At the r²SCAN level, a Cr substitutional on Si in silicon carbodiimide nitride (No. 41) shows a nearest-neighbour Cr–N distance, charge state +2 of 1.72 Å, a Cr off-site displacement, q = +2 of 0.05 Å, a nearest-neighbour Cr–N distance, charge state +1 of 1.76 Å, a Cr off-site displacement, q = +1 of 0.02 Å, a nearest-neighbour Cr–N distance, charge state 0 of 1.79 Å and a Cr off-site displacement, q = 0 of 0.10 Å.